Calculations on the gas-phase reaction BMe3 + H2S → BMe2(SH) + CH4 with PBE0-D3(BJ) (remark: not checked against measurements) yield a reaction enthalpy change, ΔH_rxn (298 K) of -85.4 kJ/mol and a ΔS of reaction at T = 298 K and p = 1 bar of -16 J/(mol K).